Computed values

Formula & Symmetry & Theory & Result \\
\hline
cesium sulfide (Cs2S2) & Immm & r2SCAN+rVV10 & calculated smallest direct band-gap energy Eg,dir 2.15 eV \\
intermetallic TiAu2 & I4/mmm & r2SCAN & highest magnetic moment on any atom 0.65 μ_B; saturation magnetic polarisation Js 0.00 T; absolute spin polarisation at the Fermi level 0.00 %; energy gain of the FM state over the most stable alternative spin configuration -18 meV per magnetic atom \\
thallium indium phosphide (TlInP2) & P-4m2 & r2SCAN+rVV10 & incompressibility 63 GPa \\
ReNiAsO7 & P-3 & r2SCAN+U+rVV10 & incompressibility 71 GPa \\